First-principles data

Within PBEsol, neutral silicon on the germanium site in WGeSi (I4mm, tetragonal) (27-atom supercell, elemental reference states) (remark: doubtful: it includes the strain energy of another functional's geometry) is found to have a formation energy of -0.5 eV. A neutral arsenic vacancy (site 4 of 4) in ordered Ga0.75Al0.25As (P3m1, trigonal) (32-atom supercell, elemental reference states) was studied in SevenNet-l3i5 (machine-learned potential), where its formation energy equals 2.6 eV. Within PBEsol, a neutral Mn interstitial in MnTe (P-3m1) (36-atom cell, Mn-rich) is found to have a formation energy of 1.1 eV. Within PET-OMat-S (machine-learned potential), neutral hafnium on the aluminum site (site 1 of 4) in Al4HfZrC5 (R3m, rhombohedral) (33-atom supercell, elemental reference states) is found to have a formation energy of -0.6 eV. A neutral barium vacancy in cubic BaSnO3 (40-atom supercell, elemental reference states) was studied in MACE-MPA-0 (machine-learned potential), where its formation energy equals 7.8 eV. Within rVV10, a neutral tin vacancy (site 3 of 3) in CdSn5O6 (Pmm2, orthorhombic) (24-atom supercell, elemental reference states) is found to have a formation energy of 2.9 eV. Within r2SCAN, a neutral native lead interstitial in Na2MgPb (P63/mmc, hexagonal) (32-atom supercell, elemental reference states) is found to have a formation energy of 0.9 eV. Neutral silicon on the germanium site in ordered CoGe0.25Si0.75 (R3, rhombohedral) (32-atom supercell, elemental reference states) was studied in PBE, where its formation energy equals -0.9 eV. Within r²SCAN+D3(BJ)-ATM, a neutral selenium vacancy (site 5 of 7) in W2Mo2Se7Te (P3m1, trigonal) (36-atom supercell, elemental reference states) is found to have a formation energy of 3.4 eV. Within SevenNet-l3i5 (machine-learned potential), a neutral Nb vacancy (site 2 of 2) in K3TaNb2O9 (P4mm) (30-atom cell, from the pure elements) is found to have a formation energy of 15.9 eV. Within PET-MAD-S 1.6+D3(BJ) (machine-learned potential), a neutral selenium vacancy (site 4 of 4) in WMo3S4Se4 (Cm, monoclinic) (24-atom supercell, elemental reference states) is found to have a formation energy of 2.9 eV. A neutral native oxygen interstitial in tetragonal LiBO2 (32-atom supercell, elemental reference states) was studied in PBEsol, where its formation energy equals 2.8 eV. A neutral Mg vacancy (site 1 of 2) in Mg4GeSiO8 (P3m1) (28-atom cell, from the pure elements) was studied in r2SCAN, where its formation energy equals 9.2 eV. Within PBEsol, a neutral fluorine vacancy in CaF2 (I4/mmm, tetragonal) (Ca-rich chemical potentials, 24 atoms per supercell, biaxial ε_∥ = +1.5% in (001)) is found to have a formation energy of 0.7 eV. Within PBEsol, a neutral carbon vacancy in CSi7 (P-4m2, tetragonal) (32-atom host supercell, C-rich regime) is found to have a formation energy of 0.4 eV. A neutral titanium vacancy in BaTiO3 (Cmm2, orthorhombic) (in-plane strain: +2.4% biaxial, plane: (110), cell size: 30 atoms, μ_i = μ_i(pure element)) was studied in PET-OMat-S (machine-learned potential), where its formation energy equals 13.3 eV. Within r2SCAN, a neutral carbon vacancy (site 5 of 8) in Hf2Ta3Nb3C8 (P1, triclinic) (32-atom supercell, elemental reference states) is found to have a formation energy of 1.2 eV. Within optB88-vdW, a neutral zinc vacancy in ZnSnAs2 (R3m, rhombohedral) (28-atom supercell, elemental reference states) (remark: doubtful: it includes the strain energy of another functional's geometry) is found to have a formation energy of 1.6 eV. Within LDA, a neutral native fluorine interstitial in MgF2 (Imma, orthorhombic) (24-atom host supercell, F-rich regime) (remark: doubtful: it includes the strain energy of another functional's geometry) is found to have a formation energy of 0.2 eV. A neutral C interstitial in Be12Pt (I4/mmm) (52-atom cell, Pt-rich) was studied in LDA (remark: doubtful: it includes the strain energy of another functional's geometry), where its formation energy equals 3.1 eV. Within LDA, a neutral N interstitial in zinc-blende GaN (F-43m) (32-atom cell, Ga-rich) (remark: doubtful: it includes the strain energy of another functional's geometry) is found to have a formation energy of 6.3 eV. A neutral molybdenum vacancy (next to 6 S) in MoSSe (P-6m2, hexagonal) (24-atom supercell, elemental reference states) was studied in SCAN (remark: doubtful: it includes the strain energy of another functional's geometry), where its formation energy equals 6.7 eV. A neutral Se-on-Ge antisite (site 2 of 4) in Ge4SSe2Te (R3m) (32-atom cell, from the pure elements) was studied in PET-OMAD-S (machine-learned potential), where its formation energy equals 1.0 eV. Within PBE, a neutral O vacancy (site 5 of 6) in La3YO6 (P3m1) (30-atom cell, from the pure elements) is found to have a formation energy of 6.6 eV. A neutral Hf vacancy in Hf2TaC3 (P-3m1) (24-atom cell, from the pure elements) was studied in LAK (remark: doubtful: it includes the strain energy of another functional's geometry), where its formation energy equals 7.5 eV. Within PBE, neutral antimony on the gallium site (next to 1 P and 3 Sb) in In2GaP2Sb (P3m1, trigonal) (36-atom supercell, elemental reference states) (remark: doubtful: it includes the strain energy of another functional's geometry) is found to have a formation energy of 2.4 eV. Within SevenNet-l3i5+D3(BJ) (machine-learned potential), a neutral arsenic vacancy (site 2 of 2) in ordered InAs0.4Sb0.6 (Cm, monoclinic) (30-atom supercell, elemental reference states) is found to have a formation energy of 1.9 eV. Within SevenNet-0 (machine-learned potential), a neutral La vacancy in RbLaS2 (R-3m) (28-atom cell, from the pure elements) is found to have a formation energy of 7.8 eV. A neutral N vacancy (site 2 of 7) in Sc3In3GaN7 (Cm) (42-atom cell, from the pure elements) was studied in PBE (remark: doubtful: it includes the strain energy of another functional's geometry), where its formation energy equals 1.5 eV. Within LDA, neutral selenium on the sulfur site (site 3 of 3) in Pb3S2Se (P-1, triclinic) (36-atom supercell, elemental reference states) (remark: doubtful: it includes the strain energy of another functional's geometry) is found to have a formation energy of 0.1 eV. Within PBEsol, neutral silicon on the tantalum site in Ta2Si (I4/mcm, tetragonal) (24-atom host supercell, Si-rich regime) (remark: doubtful: it includes the strain energy of another functional's geometry) is found to have a formation energy of 1.1 eV. A neutral native sulfur interstitial in beta-NaS (Na-rich chemical potentials, 32 atoms per supercell, biaxial ε_∥ = +1% in (0001)) was studied in optB88-vdW (remark: doubtful: it includes the strain energy of another functional's geometry), where its formation energy equals 2.8 eV.